When a (100) slab of AlSi2Zr2 (slab thickness of about 8 Å, indexed in the ordered cell, Al atoms nearest the surface replaced with Ga) is calculated with HSE, the calculated band gap is 0.0 eV.
We ran N12 on the (010) face of OI-HfO2 (5.0 Å thick layer) (remark: doubtful: it includes the strain energy of another functional's geometry) and found that its surface energy is 1.6 J/m².
When Sb substituting for W in TaWSe4 (P-6m2) (1 in 4) is calculated with GGA-PBEsol (remark: doubtful: it includes the strain energy of another functional's geometry), the substitution energy is 3.7 eV.
When the (010) face of Sc3SiTe2 (C2/m, no. 12) (6.0 Å thick layer) is calculated with r2SCAN+SOC (remark: doubtful: it includes the strain energy of another functional's geometry), the surface energy is 1.5 J/m².
We ran PET-OMat-S (machine-learned potential) on Nb5Ru (P4/mmm, no. 123) and found that its elastic constant C44 is 31.58 GPa, its Poisson's ratio (Hill average) is 0.394, its longitudinal speed of sound in a polycrystal is 5.296 km/s, its transverse speed of sound in a polycrystal is 2.214 km/s and its elastic Debye temperature is 286.9 K.
We ran GGA-PBEsol on Bi2In6SbSe3 (C2/m, no. 12) and found that its density is 7.575 g/cm³, its mean distance to the nearest neighbour is 2.955 Å, its lattice constant a is 13.28 Å, its lattice constant b is 6.014 Å, its lattice constant c is 8.453 Å and its β of the conventional cell is 107.9 °.
We ran HSE12 on a neutral Nb-on-Ta antisite (Nb_Ta) (site 3 of 3) in C3Nb2Ta3Ti (P3m1, no. 156) (calculated in a cell of 36 atoms) and found that its density of states within about 0.4 eV of the Fermi level is 0.293 states/eV per atom.
We ran rev-vdW-DF2 on a neutral S-on-Sn antisite in Sn3PtS8 (R-3m) (24-atom cell, from the pure elements) and found that its formation energy is 2.7 eV.